Relaxed structures from a DFT study of N on O's site in amorphous In-Ga-Zn oxide (In:Ga:Zn = 2:1:3)

They can include metastable forms and reference structures, such as a clean host or a free molecule. Learned potentials proposed many of the starting structures, and made any amorphous part.

A periodic cell (Ga12In24NO89Zn36, charge +1), relaxed in r2SCAN:
162
Lattice="12.6329 0 0 0 12.6329 0 0 0 12.6329" pbc="T T T"
Ga 8.956 4.447 0.052
Zn 8.49 9.546 0.103
In 1.785 8.445 0.333
Zn 4.15 5.726 0.412
Zn 10.991 7.139 0.351
O 3.45 2.166 0.541
Ga 0.654 5.091 0.476
Zn 1.464 1.814 0.627
Zn 11.414 9.995 0.567
O 1.676 10.814 0.63
O 2.211 6.138 0.795
O 5.447 7.076 0.818
O 8.28 11.364 0.82
Zn 10.79 0.509 1.016
O 12.09 1.94 0.966
O 5.541 10.264 0.971
O 6.249 1.128 1.139
O 12.47 8.398 1.155
Zn 3.566 10.779 1.282
O 5.097 4.243 1.661
O 9.399 3.903 1.774
O 11.362 11.479 1.807
In 7.937 2.28 1.86
In 8.247 6.788 1.894
O 7.967 8.796 1.903
O 2.927 8.954 2.022
O 0.172 4.48 2.177
O 10.372 6.506 2.247
Zn 0.664 11.707 2.15
Zn 4.523 7.945 2.261
O 1.523 0.845 2.42
Zn 3.743 2.847 2.374
O 9.368 0.864 2.454
Ga 6.613 9.893 2.467
Ga 8.807 11.711 2.611
Zn 5.594 0.228 2.816
Zn 2.154 5.682 2.799
Zn 0.349 2.431 2.854
Zn 11.892 7.676 2.854
O 3.897 11.643 3.038
In 10.941 4.568 3.243
Ga 5.422 5.213 3.209
O 4.062 6.422 3.337
N 6.961 11.572 3.306
O 7.186 5.846 3.354
O 2.789 4.035 3.515
O 1.063 7.112 3.585
Zn 1.673 9.005 3.554
O 4.633 1.635 3.663
O 5.514 8.964 3.661
O 0.896 10.721 3.81
O 7.546 2.538 3.887
O 9.6 10.868 4.014
In 2.84 0.579 4.124
O 11.469 2.357 4.06
O 11.409 8.614 4.393
In 9.49 1.812 4.507
In 11.594 10.708 4.62
In 4.244 10.386 4.703
O 6.654 11.372 4.748
O 1.582 2.169 4.776
O 5.573 4.418 4.882
O 9.657 4.087 4.964
In 7.684 4.476 4.965
O 11.989 5.285 5.035
Zn 3.696 7.021 5.127
Zn 5.696 2.373 5.226
Zn 9.797 8.238 5.17
O 2.831 8.8 5.213
Ga 0.69 6.457 5.291
Ga 2.577 3.723 5.374
Zn 6.343 8.4 5.36
O 2.393 5.688 5.755
O 8.116 8.752 5.807
O 9.268 0.356 5.919
In 12.599 1.705 5.897
In 8.473 10.934 5.868
O 3.428 12.009 5.865
O 12.325 12.286 5.91
O 3.976 2.705 6.095
O 5.226 7.116 6.305
O 5.191 9.761 6.512
O 10.537 10.195 6.609
O 7.148 2.493 6.657
In 10.716 4.949 6.709
Zn 5.428 5.238 6.687
O 10.096 6.994 6.744
O 0.475 7.633 6.667
Zn 1.569 11.884 6.774
O 7.454 5.473 6.875
Ga 1.996 8.653 6.909
O 11.612 3.013 7.055
O 1.862 3.789 7.335
Zn 11.391 8.453 7.328
In 5.115 11.603 7.416
Zn 11.04 11.938 7.432
Zn 8.16 0.886 7.474
Zn 8.314 7.258 7.464
O 1.511 0.996 7.581
O 1.425 10.2 7.563
O 7.28 11.617 7.664
In 3.27 2.2 7.922
Zn 2.66 5.549 7.88
O 3.031 7.691 8.126
In 5.082 8.284 8.145
In 7.491 3.833 8.272
O 9.551 4.001 8.334
O 4.515 4.619 8.28
Zn 0.315 3.743 8.439
O 4.858 0.707 8.467
Zn 10.519 2.282 8.514
O 9.854 0.504 8.572
O 7.159 8.286 8.637
O 11.89 5.367 8.768
O 12.222 11.906 9.06
O 11.907 8.552 9.213
O 4.97 10.258 9.235
Zn 0.492 10.122 9.285
Zn 0.759 0.868 9.393
O 7.653 2.011 9.408
In 7.355 10.297 9.496
Ga 6.211 0.906 9.721
O 12.159 2.404 9.682
Zn 10.178 5.19 9.793
O 2.081 5.681 9.802
O 9.413 6.95 9.793
O 2.623 2.326 9.871
Ga 5.097 5.223 9.921
O 9.368 10.354 9.934
O 6.939 5.03 9.955
In 0.172 6.731 10.045
O 5.017 7.071 10.036
Zn 3.045 7.505 10.249
O 2.056 11.017 10.244
Zn 10.264 8.684 10.29
In 10.509 12.025 10.34
In 7.492 7.024 10.557
O 6.962 12.091 10.605
Ga 3.766 10.489 10.654
Zn 2.434 4.035 10.776
O 5.286 1.767 11.007
Zn 8.714 2.131 11.02
O 1.337 8.149 10.976
In 3.367 1.021 11.318
O 9.995 3.836 11.275
O 7.158 8.973 11.368
O 4.33 4.535 11.477
O 1.246 0.701 11.56
O 11.909 10.981 11.589
O 10.161 1.001 11.711
In 11.759 2.652 11.681
O 3.702 8.954 11.678
Ga 1.008 11.511 11.705
O 4.242 11.834 11.89
O 12.063 5.917 11.974
O 1.07 3.596 12.115
Zn 5.493 8.621 12.304
O 10.159 8.721 12.295
O 7.638 3.085 12.502
O 8.355 6.158 12.539
In 5.467 2.979 12.618
In 6.374 11.994 12.591

A periodic cell (Ga12In24NO89Zn36, charge +1), relaxed in HSE06:
162
Lattice="12.6329 0 0 0 12.6329 0 0 0 12.6329" pbc="T T T"
Ga 8.953 4.449 0.067
Zn 8.475 9.546 0.107
In 1.78 8.44 0.341
Zn 4.146 5.717 0.417
Zn 11.003 7.157 0.352
O 3.457 2.173 0.538
Ga 0.644 5.08 0.482
Zn 1.473 1.8 0.589
Zn 11.429 10.005 0.568
O 1.675 10.825 0.631
O 2.202 6.109 0.817
O 5.413 7.086 0.83
O 8.254 11.362 0.829
O 12.089 1.899 0.91
Zn 10.767 0.479 0.97
O 5.532 10.285 0.962
O 6.258 1.122 1.151
O 12.476 8.401 1.164
Zn 3.559 10.764 1.289
O 5.088 4.236 1.67
O 9.412 3.889 1.774
O 11.364 11.487 1.806
In 7.945 2.276 1.857
In 8.255 6.806 1.892
O 7.934 8.795 1.903
O 2.904 8.944 2.021
O 0.111 4.448 2.155
O 10.363 6.514 2.25
Zn 0.659 11.72 2.154
Zn 4.505 7.946 2.282
O 1.509 0.88 2.422
O 9.362 0.86 2.44
Zn 3.735 2.854 2.394
Ga 6.594 9.912 2.457
Ga 8.789 11.714 2.614
Zn 5.592 0.231 2.826
Zn 0.259 2.41 2.773
Zn 2.175 5.683 2.815
Zn 11.892 7.671 2.862
O 3.885 11.64 3.049
In 10.921 4.592 3.243
Ga 5.449 5.223 3.195
O 7.214 5.826 3.329
N 6.958 11.567 3.325
O 4.077 6.411 3.354
O 2.735 4.013 3.533
O 1.06 7.1 3.597
Zn 1.657 9.005 3.564
O 4.619 1.63 3.682
O 5.493 8.994 3.658
O 0.882 10.729 3.813
O 7.568 2.535 3.874
O 9.605 10.885 4.011
In 2.831 0.57 4.11
O 11.469 2.334 4.068
O 11.408 8.637 4.382
In 9.492 1.801 4.486
In 11.59 10.715 4.622
In 4.218 10.391 4.715
O 6.678 11.368 4.743
O 1.637 2.11 4.872
O 5.597 4.421 4.858
In 7.694 4.459 4.949
O 9.662 4.084 4.95
O 11.968 5.305 5.032
Zn 3.698 7.017 5.144
Zn 5.688 2.384 5.239
Zn 9.814 8.252 5.19
O 2.828 8.799 5.214
Ga 0.695 6.443 5.298
Ga 2.583 3.707 5.396
Zn 6.327 8.447 5.357
O 2.391 5.682 5.766
O 8.113 8.758 5.797
O 9.258 0.361 5.897
In 12.586 1.705 5.872
In 8.483 10.939 5.858
O 3.431 12.014 5.863
O 12.316 12.297 5.91
O 4.015 2.773 6.153
O 5.24 7.132 6.309
O 5.172 9.773 6.513
O 10.53 10.188 6.599
O 7.161 2.505 6.656
In 10.709 4.947 6.699
Zn 5.444 5.243 6.667
O 0.483 7.626 6.662
O 7.468 5.457 6.847
O 10.091 6.99 6.751
Zn 1.57 11.887 6.767
Ga 1.994 8.651 6.91
O 11.623 3.016 7.038
O 1.868 3.779 7.344
Zn 11.402 8.428 7.347
Zn 8.276 7.267 7.399
In 5.129 11.595 7.428
Zn 11.038 11.93 7.427
Zn 8.163 0.883 7.46
O 1.395 10.195 7.534
O 1.522 0.968 7.631
O 7.285 11.605 7.658
In 3.248 2.169 7.917
Zn 2.681 5.532 7.892
O 3.041 7.717 8.129
In 5.086 8.286 8.148
In 7.509 3.836 8.261
O 9.561 4.004 8.322
O 4.536 4.683 8.279
Zn 0.311 3.743 8.43
O 4.872 0.697 8.466
Zn 10.537 2.282 8.501
O 9.856 0.511 8.557
O 7.163 8.29 8.629
O 11.896 5.368 8.779
O 12.199 11.891 9.063
O 11.919 8.536 9.233
O 4.971 10.255 9.228
Zn 0.487 10.121 9.265
Zn 0.743 0.84 9.412
O 7.645 2.019 9.405
In 7.361 10.293 9.495
Ga 6.218 0.902 9.721
O 12.164 2.399 9.686
Zn 10.181 5.192 9.789
O 2.082 5.682 9.803
O 2.705 2.354 9.88
O 6.957 5.053 9.923
Ga 5.118 5.247 9.921
O 9.436 6.953 9.851
O 9.365 10.362 9.937
O 5.029 7.088 10.042
In 0.179 6.716 10.061
Zn 3.046 7.509 10.245
O 2.044 10.972 10.244
Zn 10.271 8.696 10.307
In 10.5 12.028 10.329
In 7.511 7.032 10.541
Ga 3.766 10.487 10.647
O 6.955 12.076 10.6
Zn 2.453 4.043 10.787
Zn 8.695 2.148 11.026
O 1.342 8.108 11.011
O 5.335 1.729 11.056
In 3.399 1.034 11.313
O 9.988 3.838 11.288
O 7.157 8.959 11.36
O 1.292 0.685 11.522
O 4.365 4.541 11.476
O 11.906 11.028 11.604
O 10.143 1 11.681
In 11.743 2.664 11.668
O 3.698 8.962 11.676
Ga 1.02 11.503 11.698
O 4.243 11.841 11.859
O 12.065 5.92 11.984
O 1.057 3.597 12.105
Zn 5.487 8.615 12.298
O 10.159 8.74 12.315
O 7.631 3.092 12.522
In 5.466 2.981 12.63
O 8.338 6.149 12.559
In 6.363 12.009 12.58
